α-As2Te3 in C2/m, Ca atom occupying an As lattice site (Ca_As), Wyckoff position 4i, 3-fold coordinated by Te, average bond length 2.67 Å / r²SCAN+rVV10 / r_min(Ca–Te), charge state q = +1: 3.14 Å / distance of the Ca atom from the lattice site, charge +1: 0.66 Å / r_min(Ca–Te), charge state q = -1: 3.06 Å / distance of the Ca atom from the lattice site, charge -1: 0.84 Å